Calculated properties

| Compound | Space group | Functional | Wavelength (dip in reflectance) [nm] | Reflectance (dip in reflectance) [%] |
|---|---|---|---|---|
| Ir<sub>2</sub>Eu<sub>2</sub>GeC | Immm, No. 71 | r2SCAN | 420 | 32 |
| MgHf5N6 | C2/m | r2SCAN | 400 | 10 |
| Pd<sub>3</sub>CrH | Pm-3m, No. 221 | r2SCAN | 450 | 42 |
| Sc<sub>6</sub>AsSe<sub>3</sub>S<sub>2</sub> | C2/m, No. 12 | r2SCAN | 490 | 14 |
| Pd<sub>5</sub>MgSc<sub>6</sub> | Immm, No. 71 | r2SCAN | 420 | 29 |
| Al<sub>4</sub>PtMg | Cmcm, No. 63 | r2SCAN | 700 | 66 |
| Ag<sub>3</sub>Te<sub>2</sub>Cl<sub>2</sub> | C2/m, No. 12 | r2SCAN+rVV10 | 550 | 18 |
| W<sub>2</sub>Sc<sub>5</sub>C<sub>7</sub> | Cmmm, No. 65 | r2SCAN | 670 | 39 |